[r²SCAN+rVV10] a free-standing (101) film of 10 cation layers cut from polar orthorhombic (Pca21) Hf0.5Zr0.5O2, polar axis c, Hf and Zr in alternate planes, bare (remark: not checked against measurements): mean cation Bader charge in cation layer 7 (counted from the polarization's positive face) = 2.67 e, mean cation Bader charge in cation layer 8 (counted from the polarization's positive face) = 2.68 e, mean cation Bader charge in cation layer 9 (counted from the polarization's positive face) = 2.65 e, mean cation Bader charge in cation layer 10 (counted from the polarization's positive face) = 2.59 e
[r2SCAN] single C atom adsorbed on the fcc Rh(111) surface in each periodic cell, surface cell area 100 Å²: mean Rh-C bond length between added atoms and the substrate = 1.88 Å